We ran DFT-r2SCAN on Ba2 N4 Ti1 Zr1 (space group P4mm) and found that its unit cell dimension a is 4.067 angstrom and its lattice constant c is 8.282 angstrom. We ran DFT-r2SCAN on Al substituting for Co in CeCo3B2 (space group P6/mmm) (1 in 18) and found that its unit cell dimension a is 5.038 angstrom, its lattice constant c is 2.988 angstrom, its mean distance between the dopant and its 4 nearest neighbours is 2.264 angstrom and its ΔV_atom/V_atom is 1.154 %. We ran DFT-PBEsol on Ag2MnSbSe4 (space group Pmn21) and found that its unit cell dimension a is 8.740 angstrom, its b-axis lattice constant is 6.991 angstrom and its lattice constant c is 6.758 angstrom. We ran DFT-HSE06 on Ge-site Pb (PbGe) in Ca1 Ge2 Mn1 O7 (space group C2) (site fraction 1/6) and found that its unit cell dimension a is 6.829 angstrom, its b-axis lattice constant is 8.374 angstrom, its lattice constant c is 4.790 angstrom, its mean distance between the dopant and its 4 nearest neighbours is 2.047 angstrom and its ΔV_atom/V_atom is 3.708 %. When Si-site Mn (MnSi) in Ge6 Si1 Sn1 (space group Cm) (site fraction 1/4) is calculated with DFT-PBEsol, the unit cell dimension a is 15.31 angstrom, the b-axis lattice constant is 4.016 angstrom, the lattice constant c is 7.005 angstrom, the mean distance between the dopant and its 4 nearest neighbours is 2.511 angstrom and the ΔV_atom/V_atom is -1.317 %. When vanadium-site Ti (Ti_{V}) (site 3 of 4) in C3 Nb2 Si1 V2 (space group P3m1) (8.33% Ti-doped) is calculated with DFT-r2SCAN, the unit cell dimension a is 3.071 angstrom, the lattice constant c is 22.37 angstrom, the mean distance between the dopant and its 6 nearest neighbours is 2.152 angstrom and the ΔV_atom/V_atom is 0.447 %. When Pb3CdSn3Te7 (space group P1) is calculated with DFT-r2SCAN, the unit cell dimension a is 4.536 angstrom, the b-axis lattice constant is 7.827 angstrom and the lattice constant c is 13.62 angstrom. We ran DFT-HSE06 on YTaO4 (space group I41md) and found that its unit cell dimension a is 6.902 angstrom, its lattice constant c is 6.605 angstrom, its volumetric mass density is 7.048 g/cm^3, its mean nearest-neighbour distance is 1.998 angstrom and its closest atom–atom distance is 1.892 angstrom. In experiments on YTaO4 (phase not stated), the density is 7.5 g/cm³ (Nb-activated phosphor). We ran DFT-PBEsol on Fe-site In (InFe) (site 4 of 4) in Fe13 Ge3 (space group Pm-3m) (site fraction 1/26) and found that its unit cell dimension a is 5.694 angstrom, its mean distance between the dopant and its 8 nearest neighbours is 2.603 angstrom and its ΔV_atom/V_atom is 3.643 %. When Pb2 S1 Se3 Sn2 (space group C2/m) is calculated with DFT-r2SCAN, the unit cell dimension a is 7.414 angstrom, the b-axis lattice constant is 4.278 angstrom, the lattice constant c is 14.20 angstrom, the volumetric mass density is 6.896 g/cm^3, the mean nearest-neighbour distance is 3.006 angstrom and the mean interatomic distance between selenium and its 6 nearest neighbouring atoms is 3.037 angstrom. We ran DFT-r2SCAN on Ga-site Zn (ZnGa) in a sheet of Ga1 Hg1 I1 Te1 (site fraction 1/9) and found that its unit cell dimension a is 4.184 angstrom, its out-of-plane distance between the outermost atoms is 5.662 angstrom, its mean distance between the dopant and its 4 nearest neighbours is 2.629 angstrom and its relative variation of the area per atom is 1.009 %. When Ga-site Ge (GeGa) in Cu4 Ga1 Y5 (space group P4/mmm) (site fraction 1/4) is calculated with DFT-r2SCAN, the unit cell dimension a is 3.479 angstrom, the lattice constant c is 17.48 angstrom, the mean distance between the dopant and its 8 nearest neighbours is 3.062 angstrom and the ΔV_atom/V_atom is -0.071 %. We ran DFT-r2SCAN on O-site C (CO) (6-fold site) in barium zirconate (BaZrO3) (space group I4/mcm) (4.17% C-doped) and found that its unit cell dimension a is 5.935 angstrom, its lattice constant c is 8.545 angstrom, its mean distance between the dopant and its 2 nearest neighbours is 2.271 angstrom and its ΔV_atom/V_atom is 1.234 %. We ran DFT-PBEsol on Cd3 Pb4 S5 Te2 (space group P1) and found that its unit cell dimension a is 4.149 angstrom, its b-axis lattice constant is 9.275 angstrom and its lattice constant c is 10.10 angstrom. We ran DFT-PBEsol on a (100) film of IrPTe (about 10 Å thick (on the ordered crystal's own axes)) and found that its unit cell dimension a is 4.904 angstrom, its b-axis lattice constant is 6.038 angstrom, its mean nearest-neighbour distance is 2.365 angstrom and its out-of-plane distance between the outermost atoms is 8.171 angstrom. When Al2 Np1 Pd5 (space group I4/mmm) is calculated with DFT-PBEsol (remark: not the ground state), the unit cell dimension a is 4.111 angstrom and the lattice constant c is 14.80 angstrom. When CsMg2Cd2As3 (space group P-4m2) is calculated with DFT-r2SCAN, the unit cell dimension a is 4.493 angstrom and the lattice constant c is 10.90 angstrom. When Fe2 Ni1 Pt1 (space group R-3m) is calculated with DFT-PBEsol, the unit cell dimension a is 2.611 angstrom, the lattice constant c is 25.08 angstrom, the volumetric mass density is 12.29 g/cm^3, the mean nearest-neighbour distance is 2.514 angstrom and the closest atom–atom distance is 2.482 angstrom. We ran DFT-r2SCAN on As2 Co1 Rh1 (space group Pmn2_1) and found that its unit cell dimension a is 3.540 angstrom, its b-axis lattice constant is 5.487 angstrom, its lattice constant c is 5.963 angstrom, its volumetric mass density is 8.936 g/cm^3, its mean nearest-neighbour distance is 2.372 angstrom and its mean interatomic distance between cobalt and its 10 nearest neighbouring atoms is 2.632 angstrom. When Ba-site Cs (CsBa) in Ba1 Bi3 Pt1 (space group P1) (site fraction 1/6) is calculated with DFT-r2SCAN, the unit cell dimension a is 6.662 angstrom, the b-axis lattice constant is 6.620 angstrom, the lattice constant c is 7.161 angstrom, the mean distance between the dopant and its 16 nearest neighbours is 3.890 angstrom and the ΔV_atom/V_atom is 0.544 %. When CuAl2-type dichromium boride is calculated with DFT-r2SCAN, the unit cell dimension a is 5.109 angstrom, the lattice constant c is 4.245 angstrom, the volumetric mass density is 6.884 g/cm^3, the mean nearest-neighbour distance is 2.161 angstrom and the closest atom–atom distance is 2.122 angstrom. Experiment gives Cr2B (I4/mcm) a = 5.18, c = 4.32 Å (CuAl2 type) and a density of 6.53 g/cm³ (CuAl2 type, theoretical (X-ray) density). We ran DFT-PBEsol on Pt-site Pd (PdPt) (4-fold site) in Al1 Ca2 Pt3 Si4 (space group C222) (site fraction 1/9) and found that its unit cell dimension a is 5.776 angstrom, its b-axis lattice constant is 5.796 angstrom, its lattice constant c is 10.33 angstrom, its mean distance between the dopant and its 4 nearest neighbours is 2.552 angstrom and its ΔV_atom/V_atom is 0.200 %. We ran DFT-PBEsol on Gd1 O2 (space group C2/m) and found that its unit cell dimension a is 6.545 angstrom, its b-axis lattice constant is 3.877 angstrom and its lattice constant c is 6.277 angstrom. We ran DFT-r2SCAN on Ag3 Cu2 (space group I4/mmm) and found that its unit cell dimension a is 2.837 angstrom, its lattice constant c is 18.57 angstrom, its volumetric mass density is 10.01 g/cm^3, its mean nearest-neighbour distance is 2.633 angstrom and its closest atom–atom distance is 2.467 angstrom.